Computed values

With r2SCAN+SOC, we obtain for Mg4PdCu2 [R-3m] (remark: doubtful: it includes the strain energy of another functional's geometry) a formation energy of -0.22 eV atom⁻¹.
Calculations on ZrPt3Ge4 [Pm, no. 6] with r2SCAN yield a formation energy of -0.48 eV atom⁻¹.